Computed values

Cu2AlS3 (Imm2) / DFT (r2SCAN) / atomic volume 18.1 Å³/atom
YMgNi17 (R3m) / DFT (r2SCAN) / atomic volume 12.0 Å³/atom